A two-dimensional (2D) nanosheet of PtO2 (platinic oxide) (two layers, turned 180°, O over O) was studied in vdW-DF-C09, where its adhesion energy between the two layers equals 0.356 J m⁻². Within PBE+D3(BJ), a two-dimensional (2D) nanosheet of ordered GaTe0.5Se0.5 (two layers, parallel, Se over Te) is found to have an adhesion energy between the two layers of 0.192 J m⁻². A two-dimensional (2D) nanosheet of BiSbTe3 (two layers, turned 180°, Te over Te) was studied in PET-MAD-S 1.6+D3(BJ) (machine-learned potential), where its adhesion energy between the two layers equals 0.178 J m⁻². A two-dimensional (2D) nanosheet of WO2 (tungsten(IV) oxide) (two layers, turned 180°, O over O) was studied in rev-vdW-DF2, where its adhesion energy between the two layers equals 0.204 J m⁻². A two-dimensional (2D) nanosheet of SbGaSe2S (two layers, parallel, Se over S) was studied in r2SCAN+rVV10 (remark: doubtful: it includes the strain energy of another functional's geometry), where its adhesion energy between the two layers equals 0.172 J m⁻². Within MACE-MPA-0+D3(BJ) (machine-learned potential), a two-dimensional (2D) nanosheet of GaSe (gallium monoselenide) (two layers, turned 180°, Se over a hollow) is found to have an adhesion energy between the two layers of 0.316 J m⁻². A two-dimensional (2D) nanosheet of Bi2S3 (bismuth sulphide) (two layers, turned 180°, S over S) was studied in PBE+D3(BJ), where its adhesion energy between the two layers equals 0.194 J m⁻². A sheet of InSe (two layers, parallel, Se over a hollow) was studied in PET-OMat-S+D3(BJ) (machine-learned potential), where its adhesion energy between the two layers equals 0.301 J m⁻².